Simulation summary

pyridine adsorbed on fluorinated α-Al2O3(0001), with 15.3 bridging F per nm², coverage 0.73 per nm², intact / HSE06-D3//r²SCAN+rVV10 (remark: not checked against measurements) / adsorption energy, negative when adsorption is favourable -0.45 eV
ReF<sub>6</sub> adsorbed on hydroxylated α-cristobalite SiO<sub>2</sub>(101) with 4.9 single Si–OH groups per nm², molecular adsorption, coverage 0.61 nm⁻² / ωB97M-V//r²SCAN+rVV10 (remark: the same calculation in r2SCAN+rVV10 missed its lab check) / adsorption energy, negative when adsorption is favourable -0.37 eV
HNMe2 adsorbed on Si(110), with one H on each top Si atom, molecular adsorption, coverage 0.80 nm⁻² / HSE06-D3//r²SCAN+rVV10 (remark: not checked against measurements) / adsorption energy, negative when adsorption is favourable -0.34 eV
Cl atom adsorbed on the Mo(110) surface / r²SCAN+rVV10//rev-vdW-DF2 (remark: the same calculation in rev-vdW-DF2 missed its lab check) / surface binding energy of the adsorbate, E<sub>b</sub> (negative if bound) -4.57 eV / formation energy referenced to gas-phase HCl and H<sub>2</sub> -2.30 eV